Simulation summary

formula & space group & system & method & remark & result \\
\hline
K2MnS2 & Ibam & (130) surface, ending in K over half a plane of S and KS, from the bulk band edges & HSE06 & - & CBM depth below vacuum -0.1 eV \\
Rb$_{2}$AgAs$_{3}$Se$_{6}$ & P2$_{1}$/c & Se interstitial (Se$_\text{i}$) & r2SCAN+rVV10 with HSE06 band edges & further charges may be stable & 300 K emission peak width (FWHM) for capture of a VBM hole by the -2 charge state 0.35 eV \\
Rb$_{2}$PuI$_{6}$ & P$\bar{1}$ & - & r2SCAN+rVV10 & - & magnetization M 0.0 μB per atom \\
anatase (titanium(IV) oxide) & - & vacancy-Mg pair (V$_\text{O}$–Mg$_\text{Ti}$) & HSE06 & Mg_Ti–v_O(+2) is lower with its parts further apart; the host may rearrange around Mg_Ti–v_O(+2) & transition level (2+/0) above E$_{v}$ 1.03 eV; transition level (2+/0) below E$_{c}$ 2.62 eV \\
HfO2 & Pca21 & La on Hf's site next to La on Hf's site & r²SCAN & the host may rearrange around La_Hf–La_Hf(+1) & donor level (+/0) above E$_{v}$ 0.07 eV \\
Zr2Ga3 & Fdd2 & neutral Zr vacancy, Zr-rich & r²SCAN & - & E$_{form}$ 3.4 eV \\
elemental silicon-I & - & Fe-Ga pair (Fe$_\text{i}$–Ga$_\text{Si}$) & HSE06 & - & binding energy E$_{b}$ (Fermi level at the valence band maximum, positive = bound) 0.81 eV; binding energy E$_{b}$ (Fermi level in the middle of the gap, positive = bound) 0.58 eV; binding energy E$_{b}$ (Fermi level at the conduction band minimum, positive = bound) 0.17 eV; binding energy E$_{b}$ (neutral defects, positive = bound) 1.31 eV \\
Ca$_{2}$Zr$_{3}$O$_{8}$ & C2/m & Zr vacancy (V$_\text{Zr}$), site 2a at 0 0 0 & r2SCAN with HSE06 band edges & - & number of unpaired spins in charge state -1 1; number of unpaired spins in charge state -2 0.00; number of unpaired spins in charge state -3 1; number of unpaired spins in charge state -4 0.00 \\
Mg(ClO$_{4}$)$_{2}$·2H$_{2}$O & C2/m & (20$\bar{1}$) facet, terminated by 2 H over O, from the bulk band edges & HSE06 & - & CBM depth below vacuum 1.2 eV \\
YZr$_{4}$N$_{4}$ & I4/m & (100) facet, terminated by a half-occupied layer of Y over ZrN & r²SCAN & - & work function φ 2.7 eV \\
Ca2MnGaO5 & Ima2 & (100) surface, ending in GaO over O & r²SCAN & - & work function φ 3.8 eV \\
Zr$_{2}$CoP & P2$_{1}$/m & neutral P vacancy (V$_\text{P}$), P-rich & r²SCAN & - & unrelaxed formation energy E$_{f}$ 4.57 eV; ΔM$_{tot}$ 0.1 μ_B \\
ZnSeO3 & Pbca & (100) surface, ending in O over Se & r²SCAN & - & surface energy σ 0.3 J m⁻² \\
Zr$_{2}$MoO$_{6}$ & P$\bar{1}$ & (01$\bar{1}$) facet, terminated by O over O and Zr$_{2}$MoO$_{2}$ & r2SCAN+U & - & surface energy σ 0.9 J m⁻² \\
BaPd$_{2}$S$_{4}$ & P2$_{1}$/m & Pd vacancy (V$_\text{Pd}$), site 2e at 0.52 0.25 0.01 & HSE06 & - & double donor level (2+/+) above E$_{v}$ 0.41 eV; double donor level (2+/+) below E$_{c}$ 1.37 eV; double acceptor level (-/2-) above E$_{v}$ 1.26 eV; double acceptor level (-/2-) below E$_{c}$ 0.52 eV \\
wurtzite gallium mononitride & - & P-Fe pair (P$_\text{N}$–Fe$_\text{Ga}$) & r²SCAN & - & donor level (+/0) above E$_{v}$ 0.75 eV; acceptor ionization energy (0/-) 2.28 eV \\
ScSb$_{3}$Te$_{6}$ & R$\bar{3}$m & Te interstitial (Te$_\text{i}$) & HSE06 & further charges may be stable & transition level (4+/0) above E$_{v}$ 0.26 eV; transition level (4+/0) below E$_{c}$ 0.76 eV \\
Ca$_{2}$Al$_{2}$Sn$_{2}$O$_{9}$ & Pbcn & antisite Al on the Sn sublattice (Al$_\text{Sn}$) & DD-RSH-CAM & - & double donor level (2+/+) above E$_{v}$ 1.60 eV; double donor level (2+/+) below E$_{c}$ 5.05 eV; donor level (+/0) above E$_{v}$ 2.68 eV; donor ionization energy (+/0) 3.98 eV; acceptor ionization energy (0/-) 2.69 eV; acceptor level (0/-) below E$_{c}$ 3.96 eV \\
CaPdPb & P$\bar{6}$2m & (11$\bar{2}$1) facet, terminated by 2 Pd over 2 Ca & r²SCAN & - & work function φ 3.5 eV \\
barium calcium tungsten oxide (Ba$_{2}$CaWO$_{6}$) & I4/m & substitutional Li impurity at the Ca site (Li$_\text{Ca}$), in the growth that favours it most & r2SCAN with HSE06 band edges & - & defect formation energy E^f for a mid-gap Fermi level -0.30 eV \\
1:2 ordered perovskite barium zinc tantalum oxide & - & (10$\bar{1}$1) facet, terminated by a half-occupied layer of ZnO$_{2}$ over BaO, from the bulk band edges & r²SCAN & - & ionization energy 5.7 eV \\
Gd$_{2}$Zn$_{6}$Ge$_{3}$ & P$\bar{6}$2m & (0001) facet, terminated by Gd$_{2}$Zn$_{3}$ over Zn$_{3}$Ge$_{3}$ and, on the other side, terminated by Zn$_{3}$Ge$_{3}$ over Gd$_{2}$Zn$_{3}$ & r²SCAN & - & mean E$_{surf}$ 1.29 J m⁻²; mean direction-averaged surface stress (tensile positive) 1.8 N/m \\
barium metasilicate (BaSiO$_{3}$) & R$\bar{3}$m & Si vacancy (V$_\text{Si}$), site 6c at 0 0 0.38 & r2SCAN with HSE06 band edges & - & transition level (2+/0) above E$_{v}$ 0.22 eV; transition level (2+/0) below E$_{c}$ 5.09 eV; transition level (0/2-) above E$_{v}$ 0.61 eV; transition level (0/2-) below E$_{c}$ 4.70 eV; triple acceptor level (2-/3-) above E$_{v}$ 1.40 eV; triple acceptor level (2-/3-) below E$_{c}$ 3.91 eV \\
TiNiCuIn & F$\bar{4}$3m & (100) facet, terminated by TiIn over NiCu & r²SCAN & - & work function φ 4.2 eV \\
RbYTe$_{2}$ & P6$_{3}$/mmc & (0001) facet, terminated by a half-occupied layer of Rb over Te, from the bulk band edges & r2SCAN+rVV10 & The ionisation energy lies outside the usual range, so it may be wrong & ionization energy 1.8 eV \\
yttrium sesquioxide (Y$_{2}$O$_{3}$) & Ia$\bar{3}$ & Mn$_\text{i}$ migration, bixbyite, charge state +3, unpaired electrons: 4 & r²SCAN & r2SCAN's barrier changed by -0.33 eV from the smaller supercell to the larger, so it may not be converged in the cell's size & migration barrier in all three dimensions 0.97 eV \\
magnesium monoxide (MgO) & Fm$\bar{3}$m & As$_\text{i}$ migration, rock-salt, charge state +3 & r²SCAN & - & migration barrier in all three dimensions 1.90 eV \\
MgPtSi & Pnma & (100) surface, ending in Mg over Pt & r²SCAN & - & work function φ 3.3 eV \\
Ba$_{2}$InGa$_{3}$Al$_{4}$ & P$\bar{4}$m2 & (001) facet, terminated by Ga over 2 Al and, on the other side, terminated by Ba over Al & r²SCAN & - & mean E$_{surf}$ 1.03 J m⁻²; mean direction-averaged surface stress (tensile positive) 0.3 N/m \\
SnGe3O8 & Immm & (010) surface, ending in 2 O over SnGe3O4, from the bulk band edges & r²SCAN & - & CBM depth below vacuum 6.2 eV \\
BaZn$_{2}$V$_{2}$O$_{8}$ & P$\bar{3}$ & (0001) facet, terminated by a half-occupied layer of Ba over 3 O & r²SCAN & - & offset of occupied surface levels above the VB edge 0.18 eV; mean in-plane tensile surface stress -1.4 N/m \\
TiGeTe$_{6}$ & C2/m & (100) facet, terminated by 2 Te over 2 Te and Te & r2SCAN+rVV10 & - & mean in-plane tensile surface stress 0.0 N/m \\